Computed values

[r²SCAN-D4//ωB97X-D3(BJ)] dissociation of an isolated TeHF molecule into TeF and H⁻ upon capture of a free electron (remark: not checked against measurements): thermodynamic threshold (T = 0 K) = 1.91 eV
[PBE0-D3(BJ)//ωB97X-D3(BJ)] gas-phase dissociative electron attachment e⁻ + NiF(dmap) → NiF + dmap⁻, dmap: 1-dimethylamino-2-propoxo (remark: not checked against measurements): thermodynamic threshold (T = 0 K) = 2.92 eV
[PBE0-D3(BJ)//ωB97X-D3(BJ)] the gas-phase dissociative electron attachment e⁻ + MoCl4(OiPr) → MoCl3(OiPr) + Cl⁻ (remark: not checked against measurements): thermodynamic threshold (T = 0 K) = -1.11 eV
[r²SCAN-D4//ωB97X-D3(BJ)] gas-phase dissociative electron attachment e⁻ + Al(CH2tBu)Cl2 → Al(CH2tBu)Cl + Cl⁻ (remark: not checked against measurements): thermodynamic threshold (T = 0 K) = 1.43 eV
[r²SCAN-D4//ωB97X-D3(BJ)] dissociation of an isolated MoOCl(NH₂) molecule into MoCl(NH₂) and O⁻ upon capture of a free electron (remark: not checked against measurements; a ground state's spin is unsure): thermodynamic threshold (T = 0 K) = 5.13 eV
[B2GP-PLYP-D3(BJ)//ωB97X-D3(BJ)] the gas-phase ion-pair formation e⁻ + InF(NH2) → In(NH2)⁺ + F⁻ + e⁻ (remark: not checked against measurements): thermodynamic threshold (T = 0 K) = 7.55 eV
[r²SCAN-D4//ωB97X-D3(BJ)] reaction GaHI₂(g) + e⁻ → GaI₂⁺(g) + H⁻(g) + e⁻ (remark: not checked against measurements): thermodynamic threshold (T = 0 K) = 9.75 eV
[ωB97M-V//ωB97X-D3(BJ)] gas-phase ion-pair formation e⁻ + BCl2(OSiMe3) → BCl(OSiMe3)⁺ + Cl⁻ + e⁻ (remark: not checked against measurements): thermodynamic threshold (T = 0 K) = 7.42 eV